{"compound": "hydroxylated α-cristobalite SiO2(101) (single silanols, 4.9 OH/nm²)", "system": "reaction O-H* + O-Zr(NMe2)3* → (O)2Zr(NMe2)2* + HNMe2 (later ligand exchange; following O-H* + Zr(NMe2)4 → O-Zr(NMe2)3* + HNMe2; the grafted Zr is bonded to one O and one OH of the surface), A_cell = 1.63 nm²", "method": "r2SCAN+rVV10", "remark": "the starting surface has a lower form", "zero-point energy correction to the activation energy [eV]": -0.06, "zero-point energy correction to ΔE, products separated [eV]": 0.02}